Computed values

| Crystal | Case | Method | Remark | A_iso(⁶⁹Ga) [MHz] | ⁶⁹Ga anisotropic hyperfine parameter b (A∥ = a + 2b) [MHz] |
|---|---|---|---|---|---|
| α-gallium mononitride | F in an interstitial position neighboring Zn incorporated on the Ga sublattice, charge -1, spin 1/2, about Cs symmetry, nucleus: Ga with 4 N at 1.95 to 1.96 Å, 2.68 Å from the atom with the most spin | PBEsol on HSE06 geometries | the isotropic part lacks core polarization | -14.4 | 0.94 |